DFT results

Ti$_{4}$GaC$_{2}$Se (P$\bar{6}$m2), Zr$_\text{Ti}$ center (site 2 of 2), 1 in 16; DFT (PBEsol); substitution energy: 0.04 eV
Ca$_{5}$P$_{8}$ (C2/m), La$_\text{Ca}$ center (site 1 of 3), 1 in 10; hybrid DFT (HSE06) (remark: doubtful: it includes the strain energy of another functional's geometry); substitution energy: 0.14 eV
ScZn$_{3}$InO$_{6}$ (R3m), Al$_\text{Zn}$ center (site 3 of 3), 1 in 9; hybrid DFT (HSE06) (remark: doubtful: it includes the strain energy of another functional's geometry); substitution energy: -2.42 eV
Ag$_{2}$GeS$_{3}$ (Cmc2$_{1}$), Br$_\text{S}$ center (next to 1 Ge), 1 in 24; DFT (PBEsol); substitution energy: 0.28 eV
Ag5ZnIn (P4/mmm), Sn substituting for In, 1 in 4; BEEF-vdW (remark: doubtful: it includes the strain energy of another functional's geometry); substitution energy: 0.10 eV
Ti$_{2}$HgCl$_{4}$ (P$\bar{1}$), S$_\text{Cl}$ center (site 2 of 2), 1 in 16; DFT (LDA) (remark: doubtful: it includes the strain energy of another functional's geometry); substitution energy: 1.06 eV
NaIn2GaF6 (Fm-3m), Pb substituting for Ga, 1 in 4; DFT (LDA) (remark: doubtful: it includes the strain energy of another functional's geometry); substitution energy: 3.03 eV
Au$_{6}$In (P4/mmm), Mg$_\text{In}$ center, 1 in 4; MS0 (remark: doubtful: it includes the strain energy of another functional's geometry); substitution energy: -1.38 eV
Sc$_{3}$In$_{2}$AlN$_{6}$ (P2/m), Pb$_\text{In}$ center, 1 in 4; r²SCAN+SOC; substitution energy: 2.87 eV
NbAs (I4$_{1}$md), Cd$_\text{Nb}$ center, 1 in 18; N12 (remark: doubtful); substitution energy: 3.81 eV
red lead (Pb$_{3}$O$_{4}$), Ge$_\text{Pb}$ center (3-fold site), 1 in 12; r²SCAN+rVV10; substitution energy: 0.13 eV
ordered Sn$_{0.25}$Ge$_{0.75}$Te (R3m), Hg$_\text{Ge}$ center, 1 in 12; DFT (r2SCAN); substitution energy: -0.07 eV